formula, symmetry, case, method, remark, result
InGaZnO4, P2/m, "Sn on Ga's site next to Zn on Ga's site, Ga and Zn ordered in rows, charge +1, spin 1/2, about C1 symmetry, nucleus: Zn with 4 O at 1.95 to 2.11 Å, part of the defect, 2.11 Å from the atom with the most spin", DD-PBE0 on HSE06 geometries, the isotropic part lacks core polarization, isotropic hyperfine coupling constant of ⁶⁷Zn -10.7 MHz; axial component (A∥ − A_iso)/2 of the ⁶⁷Zn hyperfine tensor -0.48 MHz
bare (0001)-oriented β-Si3N4 surface, -, "surface Si atom (bonded to 3 N, and to O of the adsorbate; 0.3 Å below the adsorbate-free surface's top heavy atom) beside reacted HCOOH (split into OH (on Si) and CHO (on N and Si)), adsorbed at a surface density of 0.67 × 10¹⁴ per cm²", r2SCAN on r2SCAN+rVV10 geometries, "the surface is metastable, as it has a lower form; other products may be lower", "Bader charge on Si in the ground state 3.08 e; QTAIM charge of Si in the presence of the core hole, including the hole's charge 3.07 e"
the bcc Mo(001) / 45.3 O atoms per nm² / bcc Mo(001) junction, -, "listed from the bottom up, close-packed rows parallel", PBEsol + Landauer transport, the same calculation in r2SCAN missed its lab check on sharp joins of pure metals; an idealized interface; its magnetic state is unsure; a lower structure may exist, specific resistance for spin-up electrons 31.9 fΩ m²; AR_↓ 15.8 fΩ m²
amorphous In-Ga oxide (In:Ga = 2:1), -, "In atom (bonded to 6 O; 3.57 Å from the defect) at an O vacancy (charge 0; the missing O was bonded to 4 In; nearest metals In at 1.6 Å, In at 2.2 Å, In at 2.2 Å, In at 2.6 Å and In at 3.6 Å)", DFT (r2SCAN), "such values missed their lab check, which had only other elements; a learned potential made the glass", ¹¹⁵In C_Q -147 MHz; EFG tensor asymmetry 0.85